First-principles data

1. monoclinic Ca4CoNi3Ga8 [Cm, no. 8], on the lattice of Ba4CoNi3Ga8: r²SCAN+rVV10 DOS within ~0.4 eV of E_F 0.576 states/eV per atom